{"compound": "TeSO4", "space_group": "Ima2", "system": "(010) facet, 12.3 Å film", "method": "PBEsol", "electron affinity [eV]": 4.5}
{"compound": "NaTl2CrCl6", "space_group": "P-3m1", "system": "(10-10) facet, 17.9 Å film", "method": "r2SCAN", "electron affinity [eV]": 4.1}
{"compound": "SiSe2", "space_group": "P-4m2", "system": "sheet, 2 layers", "method": "LDA+SOC", "electron affinity [eV]": 4.0}
{"compound": "Ba2HfS2Se2", "space_group": "I4/mmm", "system": "(100) facet, 12.3 Å film", "method": "PBEsol", "electron affinity [eV]": 3.8}
{"compound": "uranyl metaborate (UB2O6)", "space_group": "C2/c", "system": "2D slab, 2 layers", "method": "PBEsol+U+D4", "electron affinity [eV]": 4.2}
{"compound": "Mg2ZnO3", "space_group": "P4/nmm", "system": "(001) surface, 12.7 Å film", "method": "HSE06", "electron affinity [eV]": 2.6}
{"compound": "ordered Hf0.6Zr0.4S0.8Se1.2", "space_group": "Cm", "system": "2D slab, 2 layers", "method": "EV93", "electron affinity [eV]": 4.6}
{"compound": "Sr2MgSb2", "space_group": "Cmc2_1", "system": "(100) facet, 7.1 Å film", "method": "SCAN+rVV10", "electron affinity [eV]": 3.4}